{"compound": "Σ53 (720)[001] symmetric tilt grain boundary in fcc Al", "method": "r²SCAN", "remark": "not checked against measurements", "work of separation to the crystal's plain, relaxed faces [J/m²]": 1.62, "work of cleaving the perfect crystal on the boundary's planes [J/m²]": 2.31}